Calculations on a neutral Zr vacancy in Hf3ZrO8 (P-4m2) (48-atom cell, from the pure elements) with DFT (PBE) (remark: doubtful) yield an energy of formation of 15.90 eV.
Calculations on the (010) surface of TiSi (Cmmm) (8.3 Å film) with PBE+rVV10L (remark: doubtful: it includes the strain energy of another functional's geometry) yield a surface energy per unit area of 1.42 J/m².
With rVV10, we obtain for SnPbGe2Se2S2 (Pm, #6) a mean S NN distance of 2.408 angstrom.
With PET-OMat-S (machine-learned potential), we obtain for Ta5MoC6 (C2/m, #12) (remark: without LO-TO splitting) a highest Γ-point phonon frequency of 673 1/cm.
Calculations on the Ga2Al2P3Cl3 (100) surface (C2, #5) (5.1 Å film) with DFT (PBEsol) yield a surface energy per unit area of 0.54 J/m².
Calculations on the (100) face of lithium cobalt phosphate (LiCoPO4) (I-4, #82) (9.5 Å film) with DFT (PBEsol) yield an electron affinity χ of 5.28 eV.
Calculations on Hf3TiN4 (Pm-3m) with SevenNet-l3i5 (machine-learned potential) yield a polycrystalline shear modulus in the Voigt-Reuss-Hill approximation of 125.0 GPa, a Young's modulus E in the Hill approximation of 325.2 GPa, an E_mix (ref. TiN and HfN, both Fm-3m) of 17.13 meV/atom, a Hill-averaged Poisson ratio of 0.301, an isotropic aggregate V_P of 6.099 km s⁻¹ and a polycrystalline shear wave velocity of 3.255 km s⁻¹.
With r2SCAN+D3(BJ), we obtain for ZrTiS3Se (P3m1, #156) a calculated largest energy gap near the Fermi level of 0.270 eV and a calculated gap between the highest occupied and lowest unoccupied levels of 0.270 eV.
With DFT (PBEsol), we obtain for Mn2Fe3Pt3Ni4 (Pm, #6) a mean separation ⟨d⟩ between iron and its 12 closest neighbors of 2.588 angstrom and a mean separation ⟨d⟩ between manganese and its 12 closest neighbors of 2.594 angstrom.
With HSE06@PBE, we obtain for a (100) slab of hafnia (HfO2) (about 10 Å thick, with S for the outermost O) an electron affinity χ of 4.18 eV.
With DFT (PBE), we obtain for a (111) slab of cobalt (Co) (about 8 Å thick, with Rh for the outermost Co) a net spin moment of 1.15 Bohr magnetons per atom.
With rev-vdW-DF2, we obtain for neutral antisite molybdenum on the selenium sublattice (Mo(Se)) (next to 3 Mo) in ordered W0.5Mo0.5Se2 (P-6m2, #187) (24-atom cell) an average outward displacement of the defect's nearest neighbors of -0.061 angstrom and a displacement d_max of the most displaced host atom of 0.062 angstrom.
With PBE+D3(BJ), we obtain for the (010) surface of SnSiO4 (Cmmm) (13.0 Å film) an ionisation energy of 7.15 eV.
With DFT (PBE), we obtain for a (111) film of PtIn2 (about 15 Å thick, with Al for the outermost In) an electron work function of 4.35 eV.
With HSE06@PBE, we obtain for the GeSi5 (100) surface (I-4m2, #119) (5.8 Å film, hydrogen-capped) a calculated direct band gap of 2.191 eV.
With DFT-LDA, we obtain for the (110) surface of rock-salt BaS (Fm-3m) (20.2 Å film) (remark: doubtful: it includes the strain energy of another functional's geometry) a surface energy per unit area of 0.80 J/m².